We ran G0W0@r²SCAN (with r²SCAN's spin-orbit coupling added) on Mg3Ga2S6 [R3] and found that its calculated lowest direct energy gap at the G0W0 level including spin–orbit interaction is 3.97 eV and its calculated direct QP gap minus fundamental QP gap (G_0W_0, SOC included) is 0.00 eV. When monoclinic SrHg2Te3 [No. 9] is calculated with G0W0@r²SCAN (with r²SCAN's spin-orbit coupling added), the calculated lowest direct energy gap at the G0W0 level including spin–orbit interaction is 1.11 eV and the calculated direct QP gap minus fundamental QP gap (G_0W_0, SOC included) is 0.12 eV.